First-principles data

formula & case & method & remark & cell length a [Å] & unit-cell parameter c [Å] \\
\hline
wurtzite-structure ZnO containing 4.17 at.% sodium and 4.17 at.% indium relative to total cations & zero stress, one Zn$_{44}$Na$_{2}$In$_{2}$O$_{48}$ special quasirandom structure (SQS) & r²SCAN & not checked against measurements & 3.264 & 5.232 \\